Calculated properties

Calculations on the (11-20) surface of CsCoF<sub>3</sub> (space group P6<sub>3</sub>/mmc, no. 194) (6.2 Å film) with r2SCAN+SOC (remark: doubtful: it includes the strain energy of another functional's geometry) yield a specific surface energy of 0.26 J m-2.
Calculations on the (110) surface of Sc4RhPd3 (space group P4/mmm) (11.3 Å film) with r2SCAN+SOC (remark: doubtful: it includes the strain energy of another functional's geometry) yield a specific surface energy of 1.35 J m-2.
With DFT-r2SCAN, we obtain for the (10-11) surface of Ba2SH2 (space group P-3m1) (10.2 Å film) a specific surface energy of 0.73 J m-2.
Calculations on the (100) surface of CaScSe<sub>2</sub> (space group P4/nmm, no. 129) (4.0 Å film) with DFT-HSE06 (remark: doubtful: it includes the strain energy of another functional's geometry) yield a specific surface energy of 0.73 J m-2.
With DFT-PBEsol, we obtain for the (110) surface of PdNiZnIn (space group F-43m) (4.3 Å film) a specific surface energy of 1.18 J m-2.
Calculations on the (10-10) surface of PdNiSn<sub>2</sub> (space group P-3m1, no. 164) (6.9 Å film) with SevenNet-0 (machine-learned potential) yield a specific surface energy of 0.72 J m-2.
With DFT-PBEsol, we obtain for the (11-20) surface of Rh<sub>2</sub>CoAl (space group P3m1, no. 156) (4.0 Å film) a specific surface energy of 2.44 J m-2.
Calculations on the (101) surface of MoAl<sub>4</sub> (space group I4/m, no. 87) (12.4 Å film) with DFT (LDA) (remark: doubtful: it includes the strain energy of another functional's geometry) yield a specific surface energy of 1.79 J m-2.